A Cl atom (in ClH2OSi; bonded to Si) of the adsorbed product of the step O-SiHCl2* + H2O → O-SiHCl(OH)* + HCl (earlier: SiHCl3 binds at O-H and loses Cl as HCl) on (101) surface of α-cristobalite SiO2 with a single-silanol density of 4.9 nm⁻² (surface coverage 0.61 nm⁻²) was studied in r²SCAN on r²SCAN+rVV10 geometries (remark: the product may have lower forms), where its Bader charge of Cl (ground state) equals -0.76 e, its Bader charge of Cl (with the core hole, counting its charge) equals 0.04 e and its adsorbate's gain of Bader electrons with the core hole (which overstates the charge transfer) equals 0.10.